Computed values

* ScNiGe (Pnma): r²SCAN compression modulus 133 GPa
* CoHf6N4 (Cmcm): r²SCAN compression modulus 221 GPa